Calculated properties

[DFT (r2SCAN)] ScCu2Au8 (space group C2/m): absorption of a small sphere in water (400 to 700 nm) = 18 μm²/μm³, absorption of a small sphere in water (700 to 1350 nm) = 4.0 μm²/μm³
[DFT (r2SCAN)] HfNb2Pd (space group P4mm): absorption of a small sphere in water (400 to 700 nm) = 13 μm²/μm³, absorption of a small sphere in water (700 to 1350 nm) = 3.6 μm²/μm³
[DFT (r2SCAN)] La4Ni3Al16 (space group P4/mmm): absorption of a small sphere in water (400 to 700 nm) = 11 μm²/μm³, absorption of a small sphere in water (700 to 1350 nm) = 4.1 μm²/μm³
[DFT (r2SCAN)] CaGaAl (space group P4/nmm): absorption of a small sphere in water (400 to 700 nm) = 9.9 μm²/μm³, absorption of a small sphere in water (700 to 1350 nm) = 4.0 μm²/μm³